First-principles data

We ran PBEsol+DMFT on MnFeNi₆ in P4/mmm and found that its maximum long-time d-shell magnetic moment in the paramagnetic phase is 3.435 μ_B and its max. d-shell μ_inst is 3.616 μ_B.
We ran PBEsol+DMFT on TiMnPdCd in Pmmm ((010) in-plane biaxial strain of +0.75%) and found that its maximum long-time d-shell magnetic moment in the paramagnetic phase is 2.008 μ_B and its max. d-shell μ_inst is 2.732 μ_B.
We ran PBEsol+DMFT on SrOsFeSe6 in P-31m (remark: not the ground state; doubtful: the cells may differ in a second way, such as a distortion that only some of them made, so their differences needn't come from the stated change) and found that its maximum long-time d-shell magnetic moment in the paramagnetic phase is 1.316 μ_B and its max. d-shell μ_inst is 2.134 μ_B.
When FeInO₄ in P2₁/c (same cell size and shape as RuInO₄) is calculated with PBEsol+DMFT, the maximum long-time d-shell magnetic moment in the paramagnetic phase is 3.026 μ_B and the max. d-shell μ_inst is 3.277 μ_B.
We ran PBEsol+DMFT on Co4InSn2Sb in I4/mmm (on the lattice of Ag4InSn2Sb) and found that its maximum long-time d-shell magnetic moment in the paramagnetic phase is 1.244 μ_B, its max. d-shell μ_inst is 1.702 μ_B and its quasiparticle mass renormalization is 3.688.
We ran PBEsol+DMFT on manganese thiogallate in P3̄m1 (remark: not the ground state) and found that its maximum long-time d-shell magnetic moment in the paramagnetic phase is 4.526 μ_B and its max. d-shell μ_inst is 4.568 μ_B.
When Ti₂V₂CN₃ in Cmmm (+2.4% axial strain in the [001] direction) is calculated with PBEsol+DMFT, the maximum long-time d-shell magnetic moment in the paramagnetic phase is 0.385 μ_B, the max. d-shell μ_inst is 1.806 μ_B and the quasiparticle mass renormalization is 1.423.
When CaFePdSi₂ in I4̄m2 is calculated with PBEsol+DMFT, the maximum long-time d-shell magnetic moment in the paramagnetic phase is 0.420 μ_B, the max. d-shell μ_inst is 1.782 μ_B and the quasiparticle mass renormalization is 1.364.